{"formula": "SnPt5Mg", "sg": "P4/mmm, tetragonal", "xc": "r2SCAN", "states at Fermi level with spin-orbit coupling [per eV per atom]": 0.63}
{"formula": "HfSrTe3", "sg": "C2/m, monoclinic", "xc": "r²SCAN+rVV10", "electron mass (along b) [m_e]": 0.44, "electron mass (at 11° from [101]) [m_e]": 0.45, "electron mass (at 6° from [10−1]) [m_e]": 1.2}